Simulation summary

r²SCAN gives SrPdGeSi2 (I4mm) an imaginary dielectric function ε2 (interband only) at 0.5 eV of 69, an imaginary dielectric function ε2 (interband only) at 0.75 eV of 49, an imaginary dielectric function ε2 (interband only) at 1 eV of 40, an imaginary dielectric function ε2 (interband only) at 1.25 eV of 20, an imaginary dielectric function ε2 (interband only) at 1.5 eV of 12 and an imaginary dielectric function ε2 (interband only) at 2 eV of 12.